Simulation summary

## V_O defect in the vicinity of the interface between Al2O3 and the In-terminated (001) surface of InP, 1.1 Å into the amorphous Al2O3 from interface 1, the upper cation-terminated (001) face of InP against Al2O3, at a site bonded to 2 Al + 1 In
HISS results
remark: one site in one model; a lower structure may be missing; the same calculation in HSE06 missed its lab check
thermodynamic charge-state transition energy (+2/+1) from the valence band top of InP: 1.10 eV